| Formula | Symmetry | System | Method | c-axis phonon thermal conductivity κph at T = 600 K (Boltzmann transport equation, r²SCAN meta-GGA) [W m⁻¹ K⁻¹] |
|---|---|---|---|---|
| As4 Cd1 Mg1 Sn2 | I-4 | temperature: 600 | DFT-r2SCAN | 3.69 |